Simulation summary

## P_In near the Al2O3/In-terminated InP(001) interface, 8.6 Å into the InP from interface 2, the lower cation-terminated (001) face of InP against Al2O3, at a site bonded to 4 P
HISS results
remark: one site in one model; the same calculation in HSE06 missed its lab check
effective correlation energy U_eff at charge state 0: 0.72 eV

## Ga on Hf's site near the interface of amorphous HfO2 on amorphous InGaZnO4, 2.0 Å into the amorphous HfO2 from interface 2, at a site bonded to 6 O
DFT-HSE06 results
remark: one site in one model; involves a charge at which the stack's own anions bond to each other; not converged with the cell's size; this method missed its lab check
effective correlation energy U_eff at charge state 0: -1.11 eV